We ran r²SCAN+rVV10 on C10H9NO6Zn (#2) and found that its mean electron effective mass is 4.90 m_e.

When the thallium barium thorium sulfide Tl2BaThS4 (#10) is calculated with r²SCAN+rVV10, the mean electron effective mass is 1.10 m_e.

We ran r²SCAN on KZn(HSO4)(SO4)·2H2O (#1) and found that its mean electron effective mass is 0.54 m_e.

We ran r²SCAN on ordered Ba0.5Sr0.5Al2O4 (#162) and found that its mean electron effective mass is 0.42 m_e.

We ran r²SCAN on La2Zr2O5S2 (#139) and found that its mean electron effective mass is 0.70 m_e.

When the sodium zinc rhodium fluoride Na2ZnRhF7 (#74) is calculated with r²SCAN, the mean electron effective mass is 2.80 m_e.

When the cesium cadmium chloride CsCd5Cl11 (#12) is calculated with r²SCAN+rVV10, the mean electron effective mass is 0.44 m_e.

When the sodium aluminum arsenide Na3Al2As3 (#63) is calculated with r²SCAN, the mean electron effective mass is 0.51 m_e.

We ran r²SCAN on NdSmO2Cl2 (#99) and found that its mean electron effective mass is 0.52 m_e.

When NiPd2O2(SeO4) (#15) is calculated with r²SCAN+U, the mean electron effective mass is 2.60 m_e.

When Na2TlGaSe4 (I-42m) is calculated with r²SCAN+rVV10, the mean electron effective mass is 0.59 m_e.

When the potassium ytterbium iodide K2YbI4 (#139) is calculated with r²SCAN+rVV10, the mean electron effective mass is 0.48 m_e.